- In₃AlN₃Sb (P3m1), in the unit cell of In₃AlN₃As: DFT-PBEsol (remark: without LO-TO splitting) top optical phonon 742 cm⁻¹